Computed values

r2SCAN+rVV10 predicts that the reaction HfCp2Cl2 → Hf(C5H5)2Cl* + Cl* (HfCp2Cl2 = dichlorobis(cyclopentadienyl)hafnium) on clean Pt(111) surface (cell footprint 1.07 nm²) (remark: its electronic state is in doubt; the saddle covers only part of the step; the saddle may be that of another motion) has a net Bader charge of the reacting Pt atom at the TS of -0.05 e, a net Bader charge of the reacting Hf atom at the TS of 2.16 e and a net Bader charge of the reacting Cl atom at the TS of -0.44 e.